DFT results

Within LAK on r2SCAN geometries, an O atom (bonded to 4 Zn; 2.93 Å from the defect) at an O vacancy holding one H (charge +1; as H on metal; the missing O was bonded to 2 In and 2 Zn; nearest metals Zn at 1.9 Å, In at 2.3 Å, Zn at 2.6 Å, In at 2.7 Å and Zn at 3.1 Å) in amorphous In-Zn oxide (In:Zn = 1:2) (remark: such values missed their lab check; a learned potential made the glass) is found to have a ¹⁷O quadrupolar coupling constant C_Q of -3.52 MHz.
An O atom (bonded to 1 In and 2 Ga; 2.93 Å from the defect) at an O vacancy (charge 0; the missing O was bonded to 1 In and 2 Ga; nearest metals Ga at 1.5 Å, In at 2.1 Å, Ga at 2.1 Å, In at 3.0 Å and In at 3.5 Å) in amorphous indium-gallium oxide (2:1 In:Ga) was studied in HSE06 on r2SCAN geometries (remark: such values missed their lab check; a learned potential made the glass), where its ¹⁷O quadrupolar coupling constant C_Q equals 6.23 MHz.
An O atom (bonded to 4 Zn; 2.99 Å from the defect) at an O vacancy holding one H (charge -1; as H on metal; the missing O was bonded to 4 Zn; nearest metals Zn at 1.9 Å, Zn at 2.0 Å, Zn at 2.1 Å, Zn at 2.2 Å and Zn at 3.4 Å) in amorphous gallium-zinc oxide (1:5 Ga:Zn) was studied in HSE06 on r2SCAN geometries (remark: such values missed their lab check; a learned potential made the glass; it may ionize in a larger cell; metals trap two of the electrons, and in HSE06 such forms are almost never as stable as charge +1), where its ¹⁷O quadrupolar coupling constant C_Q equals 2.11 MHz.
An O atom (bonded to 3 Ga at 1.86 to 1.99 Å) in amorphous In-Ga oxide (In:Ga = 1:5) (defect-free, quenched sample 3) was studied in LAK on r2SCAN geometries (remark: such values missed their lab check; a learned potential made the glass), where its ¹⁷O quadrupolar coupling constant C_Q equals 5.08 MHz.
Within HSE06 on r2SCAN geometries, an O atom (bonded to 1 In and 2 Ga; 3.07 Å from the defect) at interstitial H (charge -1; as H on metal; nearest metals In at 1.8 Å, In at 3.0 Å, Ga at 3.1 Å, Ga at 3.2 Å and Ga at 3.2 Å) in amorphous InGaZnO_x (In/Ga/Zn molar ratio 1/4/1) (remark: such values missed their lab check; a learned potential made the glass; usually not the lowest form at this charge; includes a lasting rearrangement of the glass) is found to have a ¹⁷O quadrupolar coupling constant C_Q of 5.40 MHz.
Within r2SCAN with semicore states, an O atom (bonded to 2 In and 2 Ga at 1.94 to 2.37 Å) in amorphous In-Ga-Zn oxide (In:Ga:Zn = 2:3:1) (defect-free, quenched sample 8) (remark: such values missed their lab check; a learned potential made the glass) is found to have a ¹⁷O quadrupolar coupling constant C_Q of 1.77 MHz.
Within DFT-r2SCAN, an O atom (bonded to 3 Ga; 3.60 Å from the defect) at an O vacancy with one H 2.1 Å away (charge -1; as H on metal; the missing O was bonded to 3 Ga; the metals nearest to the vacant site are Ga at 1.5 Å, Ga at 1.6 Å, Ga at 2.1 Å, Ga at 3.2 Å and Zn at 3.3 Å) in amorphous gallium-zinc oxide (5:1 Ga:Zn) (remark: such values missed their lab check; a learned potential made the glass; metals trap two of the electrons) is found to have a ¹⁷O quadrupolar coupling constant C_Q of 5.55 MHz and a quadrupole asymmetry parameter η of 0.29.
Within LAK on r2SCAN geometries, an O atom (bonded to 1 In, 1 Ga and 2 Zn; 3.64 Å from the defect) at interstitial H (charge -1; as a hydroxyl; nearest metals Zn at 2.2 Å, Zn at 2.4 Å, Zn at 2.5 Å, In at 3.0 Å and In at 3.1 Å) in amorphous In-Ga-Zn oxide (In:Ga:Zn = 3:2:1) (remark: such values missed their lab check; a learned potential made the glass; the structure isn't a minimum in HSE06; it may ionize in a larger cell; metals trap two of the electrons, and in HSE06 such forms are almost never as stable as charge +1) is found to have a ¹⁷O quadrupolar coupling constant C_Q of -2.35 MHz.
Within HSE06 on r2SCAN geometries, an O atom (bonded to 4 Ga; 3.46 Å from the defect) at interstitial H (charge -1; as H on metal; nearest metals Ga at 1.6 Å, Ga at 1.8 Å, Ga at 2.8 Å, Ga at 2.9 Å and Ga at 3.0 Å) in amorphous-phase Ga2O3 (remark: such values missed their lab check; a learned potential made the glass; usually not the lowest form at this charge) is found to have a ¹⁷O quadrupolar coupling constant C_Q of 3.37 MHz.
Within HSE06 on r2SCAN geometries, an O atom (bonded to 1 In, 1 Ga and 1 Zn; 2.50 Å from the defect) at interstitial H (charge +1; as a hydroxyl; nearest metals Zn at 2.5 Å, Zn at 2.5 Å, Zn at 2.6 Å, Ga at 3.1 Å and In at 3.6 Å) in amorphous InGaZnO_x (In/Ga/Zn molar ratio 1/3/6) (remark: such values missed their lab check; a learned potential made the glass; includes a lasting rearrangement of the glass; the sign means little, as η is near 1) is found to have a ¹⁷O quadrupolar coupling constant C_Q of 2.84 MHz.
Within LAK on r2SCAN geometries, an O atom (bonded to 1 In, 1 Ga and 1 Zn at 1.85 to 2.10 Å) (the higher in coupling of 2 such) in amorphous In-Ga-Zn oxide (In:Ga:Zn = 1:1:2) (defect-free, quenched sample 7) (remark: such values missed their lab check; a learned potential made the glass) is found to have a ¹⁷O quadrupolar coupling constant C_Q of 4.93 MHz.
Within DFT-r2SCAN, an O atom (bonded to 2 Ga and 1 Zn; 3.16 Å from the defect) at an O vacancy with one H 2.2 Å away (charge -1; as H on metal; the missing O was bonded to 1 Ga and 3 Zn; the metals nearest to the vacant site are Zn at 1.5 Å, Zn at 1.9 Å, Zn at 2.1 Å, Ga at 2.3 Å and Ga at 3.4 Å) in amorphous gallium-zinc oxide (1:1 Ga:Zn) (remark: such values missed their lab check; a learned potential made the glass; the structure isn't a minimum in HSE06; metals trap two of the electrons) is found to have a ¹⁷O quadrupolar coupling constant C_Q of -5.32 MHz and a quadrupole asymmetry parameter η of 0.77.
Within HSE06 on r2SCAN geometries, an O atom (bonded to 1 Ga and 3 Zn; 3.19 Å from the defect) at an O vacancy (charge 0; the missing O was bonded to 2 Ga and 1 Zn; nearest metals Zn at 1.5 Å, Ga at 1.9 Å, Ga at 2.4 Å, Ga at 2.9 Å and Zn at 3.2 Å) in amorphous Ga-Zn oxide (Ga:Zn = 1:2) (remark: such values missed their lab check; a learned potential made the glass; includes a lasting rearrangement of the glass) is found to have a ¹⁷O quadrupolar coupling constant C_Q of -2.15 MHz.
An O atom (bonded to 3 Ga; 3.25 Å from the defect) at an O vacancy (charge +2; the missing O was bonded to 3 Ga; nearest metals Ga at 2.2 Å, Ga at 2.6 Å, Ga at 2.6 Å, Ga at 3.1 Å and Ga at 3.2 Å) in amorphous indium-gallium oxide (1:2 In:Ga) was studied in HSE06 on r2SCAN geometries (remark: such values missed their lab check; a learned potential made the glass; includes a lasting rearrangement of the glass), where its ¹⁷O quadrupolar coupling constant C_Q equals 5.32 MHz.
An O atom (bonded to 4 In; to 3 In without the defect; 2.48 Å from the defect) at interstitial H (charge -1; as H on metal; nearest metals In at 1.8 Å, In at 2.0 Å, In at 2.9 Å, In at 3.1 Å and In at 3.1 Å) in amorphous-phase In2O3 was studied in LAK on r2SCAN geometries (remark: such values missed their lab check; a learned potential made the glass; usually not the lowest form at this charge; includes a lasting rearrangement of the glass), where its ¹⁷O quadrupolar coupling constant C_Q equals -1.82 MHz.
An O atom (bonded to 3 Ga and 1 Zn; 3.67 Å from the defect) at interstitial H (charge +1; as a hydroxyl; nearest metals Ga at 2.5 Å, Ga at 2.5 Å, Ga at 3.3 Å, Zn at 3.4 Å and Ga at 3.5 Å) in amorphous InGaZnO_x (In/Ga/Zn molar ratio 1/3/2) was studied in DFT-r2SCAN (remark: such values missed their lab check; a learned potential made the glass), where its ¹⁷O quadrupolar coupling constant C_Q equals 3.76 MHz and its quadrupole asymmetry parameter η equals 0.36.
Within LAK on r2SCAN geometries, an O atom (bonded to 2 In and 2 Zn; 2.68 Å from the defect) at an O vacancy holding two H (charge 0; as two H on metals; the missing O was bonded to 2 In and 2 Zn; nearest metals Zn at 1.9 Å, In at 2.2 Å, In at 2.5 Å, Zn at 2.7 Å and Zn at 3.6 Å) in amorphous indium-zinc oxide (1:5 In:Zn) (remark: such values missed their lab check; a learned potential made the glass) is found to have a ¹⁷O quadrupolar coupling constant C_Q of 3.16 MHz.
An O atom (bonded to 3 In and 1 Zn at 2.02 to 2.24 Å) in amorphous InGaZnO_x (In/Ga/Zn molar ratio 2/1/3) (quenched structure 4, no defects) was studied in LAK on r2SCAN geometries (remark: such values missed their lab check; a learned potential made the glass), where its ¹⁷O quadrupolar coupling constant C_Q equals 2.08 MHz.
An O atom (bonded to 1 Ga and 3 Zn; 3.05 Å from the defect) at an O vacancy holding one H (charge +1; as H on metal; the missing O was bonded to 1 In and 3 Zn; nearest metals Zn at 1.8 Å, Zn at 1.8 Å, Zn at 2.0 Å, In at 2.4 Å and Ga at 3.6 Å) in amorphous InGaZnO_x (In/Ga/Zn molar ratio 1/1/4) was studied in DFT-r2SCAN (remark: such values missed their lab check; a learned potential made the glass), where its ¹⁷O quadrupolar coupling constant C_Q equals -2.33 MHz and its quadrupole asymmetry parameter η equals 0.78.
An O atom (bonded to 3 In and 1 Ga; 3.98 Å from the defect) at an O vacancy with one H 3.9 Å away (charge -1; as H on metal; the missing O was bonded to 2 Ga and 1 Zn; the metals nearest to the vacant site are Ga at 1.3 Å, Ga at 2.1 Å, In at 2.1 Å, Ga at 3.3 Å and Ga at 3.4 Å) in amorphous InGaZnO_x (In/Ga/Zn molar ratio 1/2/1) was studied in LAK on r2SCAN geometries (remark: such values missed their lab check; a learned potential made the glass; metals trap two of the electrons, and in HSE06 such forms are almost never as stable as charge +1), where its ¹⁷O quadrupolar coupling constant C_Q equals 2.02 MHz.
Within LAK on r2SCAN geometries, an O atom (bonded to 2 In and 2 Zn at 2.00 to 2.17 Å) in amorphous indium-zinc oxide (1:1 In:Zn) (quenched structure 7, no defects) (remark: such values missed their lab check; a learned potential made the glass) is found to have a ¹⁷O quadrupolar coupling constant C_Q of -2.29 MHz.
Within LAK on r2SCAN geometries, an O atom (bonded to 1 In and 3 Zn; 3.80 Å from the defect) at an O vacancy holding two H (charge +2; as one H on metal and a hydroxyl; the missing O was bonded to 3 In and 1 Zn; nearest metals Zn at 1.7 Å, In at 2.0 Å, In at 2.6 Å, In at 3.0 Å and In at 3.6 Å) in amorphous In-Zn oxide (In:Zn = 1:3) (remark: such values missed their lab check; a learned potential made the glass) is found to have a ¹⁷O quadrupolar coupling constant C_Q of -2.07 MHz.
An O atom (bonded to 3 Ga; 3.69 Å from the defect) (the lower in coupling of 2 such) at interstitial H (charge +1; as a hydroxyl; nearest metals Zn at 2.3 Å, Ga at 2.4 Å, Zn at 2.5 Å, Ga at 2.7 Å and Ga at 3.2 Å) in amorphous gallium-zinc oxide (2:1 Ga:Zn) was studied in LAK on r2SCAN geometries (remark: such values missed their lab check; a learned potential made the glass; includes a lasting rearrangement of the glass), where its ¹⁷O quadrupolar coupling constant C_Q equals 4.66 MHz.
An O atom (bonded to 3 In; 3.04 Å from the defect) at interstitial H (charge -1; as H on metal; nearest metals In at 1.8 Å, Zn at 2.7 Å, In at 2.9 Å, In at 3.3 Å and Ga at 3.3 Å) in amorphous In-Ga-Zn oxide (In:Ga:Zn = 10:1:1) was studied in HSE06 on r2SCAN geometries (remark: such values missed their lab check; a learned potential made the glass; the structure isn't a minimum in HSE06; usually not the lowest form at this charge), where its ¹⁷O quadrupolar coupling constant C_Q equals 5.22 MHz.
Within DFT-r2SCAN, an O atom (bonded to 3 In and 1 Zn; 2.67 Å from the defect) at interstitial H (charge +1; as a hydroxyl; nearest metals Zn at 2.4 Å, Ga at 2.5 Å, In at 2.6 Å, In at 2.8 Å and In at 2.9 Å) in amorphous In-Ga-Zn oxide (In:Ga:Zn = 4:1:1) (remark: such values missed their lab check; a learned potential made the glass) is found to have a ¹⁷O quadrupolar coupling constant C_Q of -1.66 MHz and a quadrupole asymmetry parameter η of 0.78.
An O atom (bonded to 2 In and 2 Zn; 2.92 Å from the defect) at interstitial H (charge -1; as H on metal; nearest metals Zn at 1.6 Å, Ga at 1.8 Å, In at 3.1 Å, In at 3.3 Å and In at 3.3 Å) in amorphous InGaZnO_x (In/Ga/Zn molar ratio 3/1/1) was studied in LAK on r2SCAN geometries (remark: such values missed their lab check; a learned potential made the glass; usually not the lowest form at this charge), where its ¹⁷O quadrupolar coupling constant C_Q equals 2.16 MHz.
Within r2SCAN with semicore states, an O atom (bonded to 2 In and 1 Ga at 1.92 to 2.17 Å) in amorphous indium-gallium oxide (3:1 In:Ga) (quenched structure 5, no defects) (remark: such values missed their lab check; a learned potential made the glass) is found to have a ¹⁷O quadrupolar coupling constant C_Q of 2.87 MHz.
Within LAK on r2SCAN geometries, an O atom (bonded to 4 In; 3.16 Å from the defect) at interstitial H (charge +1; as a hydroxyl; nearest metals Zn at 2.4 Å, In at 2.5 Å, Zn at 2.5 Å, In at 2.9 Å and Zn at 3.1 Å) in amorphous indium-zinc oxide (2:1 In:Zn) (remark: such values missed their lab check; a learned potential made the glass) is found to have a ¹⁷O quadrupolar coupling constant C_Q of -1.50 MHz.
An O atom (neighbours In at 2.10 Å (which has 5 O), In at 2.22 Å (6 O), In at 2.28 Å (6 O), In at 2.31 Å (5 O); 2.45 Å from the defect) at an O vacancy holding one H (charge +1; as H on metal; the missing O was bonded to 3 In and 1 Zn; nearest metals In at 1.8 Å, In at 2.0 Å, Zn at 2.2 Å, In at 2.4 Å and In at 3.4 Å) in amorphous indium-zinc oxide (5:1 In:Zn) was studied in HSE06 on r2SCAN geometries (remark: such values missed their lab check; a learned potential made the glass; includes a lasting rearrangement of the glass; the sign means little, as η is near 1), where its ¹⁷O quadrupolar coupling constant C_Q equals 1.42 MHz and its quadrupole asymmetry parameter η equals 0.81.
An O atom (bonded to 2 In and 2 Zn; 3.03 Å from the defect) at an O vacancy (charge 0; the missing O was bonded to 4 Zn; nearest metals Zn at 1.5 Å, Zn at 1.6 Å, Zn at 1.7 Å, Zn at 2.9 Å and Zn at 3.2 Å) in amorphous InGaZnO_x (In/Ga/Zn molar ratio 5/1/6) was studied in HSE06 on r2SCAN geometries (remark: such values missed their lab check; a learned potential made the glass), where its ¹⁷O quadrupolar coupling constant C_Q equals 3.97 MHz.
Within HSE06 on r2SCAN geometries, an O atom (bonded to 3 In and 1 Zn; 2.62 Å from the defect) at an O vacancy holding one H (charge -1; as H on metal; the missing O was bonded to 3 In and 1 Zn; nearest metals In at 1.8 Å, In at 2.2 Å, Zn at 2.2 Å, In at 2.3 Å and Zn at 3.7 Å) in amorphous InGaZnO_x (In/Ga/Zn molar ratio 2/1/2) (remark: such values missed their lab check; a learned potential made the glass; it may ionize in a larger cell; metals trap two of the electrons, and in HSE06 such forms are almost never as stable as charge +1) is found to have a ¹⁷O quadrupolar coupling constant C_Q of -2.14 MHz.
An O atom (bonded to 1 In, 2 Ga and 1 Zn; 2.62 Å from the defect) at interstitial H (charge +1; as a hydroxyl; nearest metals Ga at 2.3 Å, In at 2.5 Å, Zn at 2.5 Å, In at 2.8 Å and In at 3.4 Å) in amorphous-phase InGaZnO4 was studied in HSE06 on r2SCAN geometries (remark: such values missed their lab check; a learned potential made the glass; includes a lasting rearrangement of the glass), where its ¹⁷O quadrupolar coupling constant C_Q equals -4.14 MHz.